Calculated properties

Crystal	Space group	Case	Functional	Remark	Electronic density of states near the Fermi level (within about 0.4 eV) [states/eV per atom]
tin tantalum selenide Sn2TaSe6	R-3, rhombohedral	-	SCAN+rVV10	-	0.273
scandium palladium phosphide ScPd7P2	I4/mmm, tetragonal	Co replacing Pd (Co_Pd) (10-fold site), substituted fraction x = 1/35	r2SCAN+rVV10	-	0.356
titanium tantalum germanide Ti3Ta2Ge3	P6_3/mcm, hexagonal	neutral Ge vacancy (V_Ge), 32-atom supercell	GGA-PBEsol	-	0.747
Mg2HfGa5 intermetallic	P-1, triclinic	neutral Ga self-interstitial (Ga_i), 32-atom supercell	GGA-PBEsol	doubtful	0.355
Sc3Cu2Zn	P4/mmm	Pd substituting for Cu, 25% Pd	MS-PBEl	-	0.696
YNiB4	I4/mmm	neutral Ni vacancy, 24-atom cell	r2SCAN-L	-	0.277
LaPd5Ag2 intermetallic	C2/m, monoclinic	Li replacing Pd (Li_Pd) (next to 4 Ag, 2 La and 6 Pd), substituted fraction x = 1/20	r²SCAN	-	0.230
titanium nitride Ti4N	Cmmm, orthorhombic	F replacing N (F_N), substituted fraction x = 1/6	r2SCAN+D3(BJ)-ATM	-	0.714